Computed values

* isolated slab of 6 cation layers cleaved from bulk rutile SnO<sub>2</sub> (P42/mnm) along the (110) plane, bare 2×1 supercell of 43 Å² with 1 Ge substituting for Sn, dopants at mid-film: r2SCAN+rVV10 (remark: not checked against measurements) avg. effective CN of Ge 6.0, average Ge bond length 1.946 angstrom, mean Ge Bader charge 2.52 e, change in bond vectors far from the dopant atoms (mean) 0.01 angstrom